DFT results

When Eu2SnS4 [Pbam] is calculated with r²SCAN+rVV10, the free-carrier plasma energy without interband screening is 1.19 eV, the minimum unscreened plasma energy over polarizations is 0.95 eV, the lowest-energy plasmon is 1.09 eV, the extent of the optically clear region above the plasmon energy is 0.00 eV, the solar absorptance of an opaque sample is 76 % and the VLT (10 nm film) is 72 %.
We ran DFT (r2SCAN) on Ti5WCo4 [P4/mmm] and found that its V/N is 13.9 Å³ per atom.
When Na2Cu2UTe4 [C2/m] is calculated with r²SCAN+rVV10, the magnetic moment is 0.00 Bohr magnetons per atom.
When Au2P3 [C2/m] is calculated with DFT (r2SCAN), the real dielectric function ε1(633 nm) is 18 and the absorptive part ε2 of the complex permittivity for 633 nm light is 13.
We ran DFT (r2SCAN) on Sm4Mg7Ge6 [C2/m] (remark: metallic, and in good metals electrons carry most of the heat) and found that its ratio of bulk modulus to shear modulus is 1.37, its speed of sound (longitudinal) is 4.95 km s⁻¹, its transverse wave speed cT is 3.01 km s⁻¹, its Debye-averaged speed of sound is 3.33 km s⁻¹, its ΘD is 352 K and its minimal lattice thermal conductivity (k_min) is 0.77 W/(m·K).
When TiNbAuAl [Pmmm] is calculated with DFT (r2SCAN), the width of the hyperbolic frequency range is 0.00 eV and the average interband contribution to Im(ε) in the 800–2500 nm range is 46.
We ran DFT (r2SCAN) on Sc2CuGa3 [P3m1] and found that its V/N is 17.2 Å³ per atom.
When NaBaNdSi3O9 [P212121] is calculated with DFT (r2SCAN), the electron effective mass m* is 0.47 m_e.